First-principles data

Within PBEsol on rescaled r2SCAN geometries (VASP), As on Ge's site at the I3 (T2) stacking fault on (0001) in Ge (P63/mmc) (charge +1, relative to its site in the bulk) (remark: not checked against measurements) is found to have a segregation energy in a hexagonally stacked layer 1.2 Å from the fault centre of -0.003 eV and a site energy at 2.1 Å from the fault center (cubic stacking) of 0.017 eV. Sodium interstitial at an intrinsic-type stacking fault with (111) fault plane in silicon carbide (F-43m) (net charge +1, measured from its minimum-energy bulk position on whichever side of the polar fault is lower in energy) was studied in PBEsol on rescaled r2SCAN geometries (VASP) (remark: not checked against measurements; uncertain by about 0.01 eV from the potential step across the fault), where its defect site energy at a distance of 1.2 Å from the central plane of the fault in the cation-face direction (coordination: 3 C, 3 Si) equals -1.249 eV.